Simulation summary

formula & symmetry & method & remark & energy relative to the wurtzite structure [meV/atom] \\
\hline
rocksalt zinc(II) oxide & No. 225 & SCAN & doubtful: it includes the strain energy of another functional's geometry & 122.3 \\
zincblende boron nitride & - & r2SCAN+rVV10 & - & -19.49 \\
BP & Fm-3m & PET-MAD-S 1.6 (machine-learned potential) & - & 1180 \\
CdSe (cadmium(II) selenide) & No. 194 & revPBE+D3(BJ) & doubtful: it includes the strain energy of another functional's geometry & 4.55 \\
zincblende carborundum & - & LDA & doubtful: it includes the strain energy of another functional's geometry & -2.29 \\
NaCl-type zinc telluride & - & AM05 & doubtful: it includes the strain energy of another functional's geometry & 258.3 \\
BeO & Fm-3m & GGA-PBE & doubtful: it includes the strain energy of another functional's geometry & 485.7 \\